{"formula": "N at the Σ7(321)[-111] symmetric tilt GB in fcc Ir", "case": "interstitial, 1.21 solute atoms/nm²", "xc": "r2SCAN + Landauer transport", "remark": "this method missed its lab check on pure metals' clean boundaries; may not be converged", "solute-induced increase in specific grain boundary resistance [fΩ m²]": -0.031, "area-normalized resistance [fΩ m²]": 0.724, "average reflection probability R [%]": 59.2, "area-normalised Landauer conductance, G/A [×10¹⁵ S/m²]": 0.8172}
{"formula": "BaTiO3-based perovskite alloy with 4 Sr on the Ba sublattice and 4 Hf on the Ti sublattice per 8 formula units", "case": "single SQS realization, relaxed to zero stress then held at constant strain, P1 symmetry, a ≤ b ≤ c in the pseudocubic frame, monodomain state at 0 K", "xc": "GGA-PBEsol", "remark": "the same calculation in r2SCAN+rVV10 missed its lab check; the cell is polar, so this may be a frozen ferroelectric's response", "smallest principal static dielectric constant εs,min": 51.4, "intermediate principal static relative permittivity": 62.3, "ε_static (largest eigenvalue)": 72.1}
{"formula": "the aqueous half-reaction [TiOF(H2O)4]⁺ + H⁺ + e⁻ ⇌ [TiF(OH)(H2O)4]⁺", "xc": "r2SCAN-D4/SMD//B3LYP-D4 with 12 explicit outer waters", "remark": "the method's mean absolute error on like measurements is 0.30 V", "E° vs SHE [V]": -0.37}
{"formula": "amorphous 1:2:1 indium-gallium-zinc oxide", "case": "Ga atom (with a share of the trapped electrons; neighbours O at 1.83, 1.83 and 1.96 Å; nearest metal In at 2.63 Å; 1.67 Å from the defect) at an O vacancy with one H 3.9 Å away (charge -1; as H on metal; the missing O was bonded to 1 In and 2 Ga; the metals nearest to the vacant site are In at 1.4 Å, Ga at 1.7 Å, Zn at 2.2 Å, Ga at 2.8 Å and Zn at 3.6 Å)", "xc": "r2SCAN meta-GGA", "remark": "not checked against measurements; a learned potential made the glass; metals trap two of the electrons, and in HSE06 such forms are almost never as stable as charge +1; without the cell's charged background, about 0.2 eV higher per unit of positive charge; with the core hole its sign may differ", "initial-state Ga 1s core-level binding energy shift relative to the Ga average in the defect-free film [eV]": -0.08, "ΔEB(Ga 1s, initial state) with respect to the same site in the defect-free cell [eV]": -0.01}
{"formula": "gaseous diethyl sulfide (Et2S)", "case": "C atom (bonded to 3 H and C; one of 2 alike), free molecule", "xc": "CCSD(T) with a fixed core hole on r2SCAN+rVV10 geometries", "ΔBE(C 1s) vs. gas-phase CH4 (reference C bonded to 4 H) [eV]": -0.14}
{"formula": "reaction CoCp(CO)2* → Co(CO)2* + (Cp)* on Si-terminated CoSi2(111) precovered with 5.4 CH3 per nm²", "case": "supercell area of 1.49 nm²", "xc": "r2SCAN+rVV10//rev-vdW-DF2", "remark": "the same calculation in rev-vdW-DF2 missed its lab check on clean surfaces' barriers; the surface itself rearranges; DFT didn't follow the whole path; the clean surface's value is doubtful", "coverage-induced shift of the transition-state energy from its clean-surface value, both relative to the gas phase [eV]": -0.04}
{"formula": "cubic BAs", "sg": "F-43m", "case": "Sr on B's site, with the pure elements as reservoirs", "xc": "rev-vdW-DF2 with HSE06 band edges", "remark": "not converged with the cell's size; not checked against measurements", "formation energy (EF = Eg/2) [eV]": 5.56, "equilibrium charge state for a mid-gap Fermi level [e]": -1}
{"formula": "[B(H2PO4)(OH)2(H2O)](aq) + H3PO4(aq) = [B(H2PO4)2(OH)(H2O)](aq) + H2O", "case": "ligand, in any protonation state: phosphate", "xc": "ωB97M-V/SMD//B3LYP-D4 with 12 explicit outer waters", "remark": "not checked against measurements, and ωB97M-V/SMD's mean absolute error on binding constants is 2.5 log units", "logarithm of the equilibrium constant (log_10 K) at 25 °C": -0.9, "standard free energy of reaction (ΔG°_r, 25 °C) [kJ mol⁻¹]": 5.3}